* Ag$_2$SiSe$_3$ [P2$_1$/c, no. 14]: r²SCAN average volume per atom 24.4 A^3/atom
* LiTlZnSe2 [C2/m]: GGA-PBEsol average volume per atom 23.1 A^3/atom
* CoCr$_3$B$_2$ [Fmm2, no. 42]: MACE-MPA-0 (machine-learned potential) average volume per atom 9.1 A^3/atom
* CaZnAs [C2/m]: PET-OMAD-S (machine-learned potential) average volume per atom 22.1 A^3/atom
* NiMg$_2$SO$_3$ [Amm2, no. 38]: LDA average volume per atom 10.7 A^3/atom
* Ag$_3$K$_3$Sb$_2$ [R$\bar{3}$m, no. 166]: LDA average volume per atom 27.9 A^3/atom
* SbAlTe$_3$ [P2$_1$/m, no. 11]: GGA-PBEsol average volume per atom 35.0 A^3/atom
* Ga$_2$Ba$_3$GeSi [C2/c, no. 15]: r²SCAN average volume per atom 30.9 A^3/atom